Calculated properties

Task: estimate the HSE06@PBE result for theta-aluminium oxide.
Answer: theoretical maximum gap around the Fermi energy 6.465 eV and theoretical energy separation between the highest filled and lowest empty states 6.465 eV
When it is measured, the band gap is 7.4 eV (θ).

Q: What does PET-MAD-S 1.6 (machine-learned potential) give for neutral V_Si (next to 3 Mo, 5 Si and 2 W) in ordered W0.75Mo0.25Si2 in Cmmm, No. 65 (36-atom cell, from the pure elements)?
A: The formation energy is 1.73 eV.

Task: estimate the DFT (LDA) result for neutral V_Zr in ordered Hf0.5Zr0.5O2 in P-421m, No. 113 (24-atom cell, from the pure elements) (remark: doubtful: it includes the strain energy of another functional's geometry).
Answer: formation energy 17.53 eV

Q: What does DFT-PBEsol give for Nb3Mo3Al2 in Pmm2, No. 25?
A: The unit-cell parameter a is 5.030 Å, the b is 5.032 Å and the length of lattice vector c is 5.026 Å.

Task: estimate the HSE06@PBE result for the (11-20) surface of GaAlN2 in P3m1 (4.7 Å film).
Answer: IP 6.25 eV

Q: What does PBE+D3(BJ) give for a sheet of GaTeCl in Pnnm (1 layer)?
A: The IP is 6.56 eV.

Q: What does DFT-PBEsol give for ordered ZrGe0.5Si1.5N4 in R3m, No. 160?
A: The B_0 is 211 GPa.

Q: What does DFT-PBEsol give for the (110) RhNiAl2 surface in P4/mmm, No. 123 (8.4 Å film) (remark: doubtful: it includes the strain energy of another functional's geometry)?
A: The E_surf is 1.88 J/m^2.

Q: What does DFT-r2SCAN give for the (100) surface of ThGeTe in I4/mmm (8.3 Å film) (remark: doubtful: the cells may differ in a second way, such as a distortion that only some of them made, so their differences needn't come from the stated change)?
A: The work function φ is 4.60 eV.

Q: What does r2SCAN+D4 give for neutral V_Mg (12-fold site) in hexagonal Laves phase CaMg2 (36-atom cell)?
A: The density of states N(E) averaged over approximately E_F ± 0.4 eV is 0.606 states/eV per atom.

Task: estimate the DFT (LDA) result for Fe7NiB4 in Amm2, No. 38 (remark: doubtful: it includes the strain energy of another functional's geometry).
Answer: enthalpy of mixing ΔH_mix from the I4/mcm end members Ni2B and Fe2B 18.21 meV atom⁻¹

Task: estimate the DFT-PBE result for the (100) ordered Ta0.5Nb0.5As0.5P0.5 surface in Imm2, No. 44 (5.0 Å film).
Answer: work function φ 4.74 eV